crystal  case  theory  remark  effective energy barrier including the desorption step (largest climb from any state to any later state) [eV]
α-phase Al2O3(0001) surface after hydroxylation, with an areal density of bridging OH of 15.3 nm⁻²  reaction O-H* + MnCp2 → O-Mn(C5H5)* + CpH (first ligand exchange), 1.37 nm² cell  r²SCAN+rVV10  this method missed its lab check on barriers; a higher saddle may lie on the way; a spin crossing wasn't calculated; the path ends above the lowest product, and the step's own rise may be far lower; the saddle covers only a later part of the step  1.48